With rev-vdW-DF2, we obtain for the band of the Si-H stretch of SiH3 bonded to O (the higher in wavenumber of 2 such; one mode per cell) at the reacting site before the step O-H* + O-SiH3* → (O)2SiH2* + H2 (earlier: SiH3(NiPr2) binds at O-H and loses NiPr2 as HNiPr2) on OH-terminated amorphous SiO2 (4.1 OH nm⁻²) (1.5 nm² per periodic cell) (remark: not checked against measurements; one small patch, and a learned potential made the glass) an IR intensity per cell with the field normal to the surface of 3.2 km/mol.
Calculations on the band of the rock of SiH2 bonded to C and Cl (mixed with the antisymmetric Si-C stretch of C bonded to four Si; skeletal bend at Si bonded to C, Cl and two Si; one mode per cell) at the reacting site after the step SiH2Cl2(g) → SiH2Cl* + Cl* (at the two atoms of one dimer (bare Si and bare C)) on otherwise H-covered Si(001)-2×1 (2.4 nm² cell) with rev-vdW-DF2 (remark: not checked against measurements; the product may have lower forms) yield an IR intensity per cell with the field normal to the surface of 0.0 km/mol.
Calculations on the band of the antisymmetric Si-N stretch of NH bonded to two Si (one mode per cell) at the reacting site before the step N-H* + MoCl5 → N-MoCl4* + HCl on β-Si3N4(0001) with 6.0 NH2 and 6.0 NH per nm² (1.5 nm² cell) with rev-vdW-DF2 (remark: not checked against measurements; less sure, as it couples to atoms that were held) yield an IR intensity per cell with the field normal to the surface of 2.7 km/mol.